r2SCAN with spin–orbit coupling run on ordered BaSe0.8S0.2 in Immm finished: valence spin splitting = 0.00 meV, valence spin splitting coefficient α = 0.00 eV Å, conduction spin splitting = 0.00 meV, conduction spin splitting coefficient α = 0.00 eV Å
r2SCAN with spin–orbit coupling run on C30H39N3O7 in P1 finished: valence spin splitting = 0.00 meV, conduction spin splitting = 0.00 meV
r2SCAN with spin–orbit coupling run on ZnSb2O6 (zinc antimonate) in P-31m finished: valence spin splitting = 0.00 meV, valence spin splitting coefficient α = 0.00 eV Å, conduction spin splitting = 0.00 meV, conduction spin splitting coefficient α = 0.00 eV Å
r2SCAN with spin–orbit coupling run on HfP2O7 (hafnium pyrophosphate) in Pnnm finished: valence spin splitting = 0.00 meV, valence spin splitting coefficient α = 0.00 eV Å, conduction spin splitting = 0.00 meV, conduction spin splitting coefficient α = 0.00 eV Å
r2SCAN with spin–orbit coupling run on AlC3NS2Cl5 in P-1 finished: valence spin splitting = 0.00 meV, valence spin splitting coefficient α = 0.00 eV Å, conduction spin splitting = 0.00 meV, conduction spin splitting coefficient α = 0.00 eV Å
r2SCAN with spin–orbit coupling run on Zr2Pt2GaBi in I-42d finished: valence spin splitting = 0.00 meV, valence spin splitting coefficient α = 0.05 eV Å, conduction spin splitting = 61 meV, conduction spin splitting coefficient α = 0.53 eV Å
r2SCAN with spin–orbit coupling run on SrMgBiI in R-3m finished: valence spin splitting = 0.00 meV, valence spin splitting coefficient α = 0.00 eV Å, conduction spin splitting = 0.00 meV, conduction spin splitting coefficient α = 0.00 eV Å
r2SCAN with spin–orbit coupling run on Li3ClF2 in Immm finished: valence spin splitting = 0.00 meV, valence spin splitting coefficient α = 0.00 eV Å, conduction spin splitting = 0.00 meV, conduction spin splitting coefficient α = 0.00 eV Å
r2SCAN with spin–orbit coupling run on Li2Sr5Cl12 in C2/m finished: valence spin splitting = 0.00 meV, valence spin splitting coefficient α = 0.00 eV Å, conduction spin splitting = 0.00 meV, conduction spin splitting coefficient α = 0.00 eV Å
r2SCAN with spin–orbit coupling run on Na3Rh3GeO8 in R-3m finished: valence spin splitting = 0.00 meV, valence spin splitting coefficient α = 0.00 eV Å, conduction spin splitting = 0.00 meV, conduction spin splitting coefficient α = 0.00 eV Å
r2SCAN with spin–orbit coupling run on RbAuBr3 in C2/m finished: valence spin splitting = 0.00 meV, valence spin splitting coefficient α = 0.00 eV Å, conduction spin splitting = 0.00 meV, conduction spin splitting coefficient α = 0.00 eV Å
r2SCAN with spin–orbit coupling run on FrSr2Nb3O10 in P4/mmm finished: valence spin splitting = 0.00 meV, valence spin splitting coefficient α = 0.00 eV Å, conduction spin splitting = 0.00 meV, conduction spin splitting coefficient α = 0.00 eV Å